Simulation summary

PBEsol run on BaSnO3 in R-3, #148 (remark: without LO-TO splitting) finished: ω_max(Γ) = 588 cm^-1 [experiment: BaSnO3 (cubic perovskite, Pm-3m): highest zone-centre phonon = 723 cm⁻¹ (single crystal, LO3 mode, flux-grown, far-IR spectroscopy)]
HISS run on YNbGe in P4/nmm, #129 (remark: without LO-TO splitting) finished: ω_max(Γ) = 261 cm^-1